Computed values

Formula, System, Functional, Remark, ΔE_TS relative to the clean surface (gas-phase reference for both) [eV]
the reaction Rh(acac)(cod)* → Rh(acac)* + cod* on Rh(111) precovered with 15.9 Zn per nm², "1.57 nm² cell, acac: acetylacetonate, cod: 1,5-cyclooctadiene", optB88-vdW//rev-vdW-DF2, "the same calculation in rev-vdW-DF2 missed its lab check on clean surfaces' barriers; the clean surface's value is doubtful; only an estimate, as no saddle converged; it binds differently on the clean surface", 1.37
CH3OH(a) → CH3O(a) + H(a) on Ru(10-15) precovered with 2.2 trimethylenemethane/nm², "1.35 nm² cell, tmm: trimethylenemethane", rev-vdW-DF2, "this method missed its lab check on clean surfaces' barriers; the layer has a lower arrangement that the search missed; counts from the reactant's rearranged layer; the top may be too high, as its layer is in a higher form than the reactant's; the search may have missed a lower arrangement of the layer", 0.28
(CH3)2NNH2* dissociation to CH3N(CH2)NH2* and H* on the Ir(111) surface with 1.9 preadsorbed EtCp ligands per nm², simulation cell of 1.61 nm² in the surface plane, rev-vdW-DF2, this method missed its lab check on clean surfaces' barriers; the clean surface's cell may differ in width, 0.59
"transfer of a (CH3)3CN ligand from adsorbed Mo((CH3)3CN)2(N(CH3)2)2 to the Mo(321) surface, giving Mo((CH3)3CN)(N(CH3)2)2* + (CH3)3CN*, with 5.4 Al atoms per nm² already adsorbed", simulation cell of 1.67 nm² in the surface plane, r2SCAN+rVV10//rev-vdW-DF2, the same calculation in rev-vdW-DF2 missed its lab check on clean surfaces' barriers; the clean surface's value is doubtful, 2.07